First-principles data

crystal  system  functional  result
gas-phase formation of Mo(CH<sub>3</sub>CH<sub>2</sub>O)Cl<sub>3</sub> and HCl from MoCl<sub>4</sub> and CH<sub>3</sub>CH<sub>2</sub>OH by protonolysis  -  ωB97X-D3(BJ)  d(Mo-Cl) for the reacting bond of reactant 1 2.22 Å; Mayer bond order of the first reactant's reacting molybdenum–chlorine bond 1.12; Hirshfeld atomic charge on molybdenum in reactant 1 0.61 e; H–O interatomic distance for the bond undergoing reaction in the second reactant 0.96 Å; MBO(H–O) for the reacting bond in the second reactant 0.98
the reactant complex of the gas-phase protolysis Mo(CH3O)Cl3 + CH3OH → Mo(CH3O)2Cl2 + HCl  triplet  ωB97X-D3(BJ)  Mo–Cl separation for the bond that undergoes scission in the reaction 2.28 Å; Mayer bond order of the Mo–Cl bond broken in the reaction 0.98; H–O separation for the bond that undergoes scission in the reaction 0.97 Å; Mayer bond order of the H–O bond broken in the reaction 0.94; r_Mo–O (bond formed during the reaction) 2.24 Å; molybdenum-oxygen bond order from Mayer analysis for the bond that the reaction forms 0.31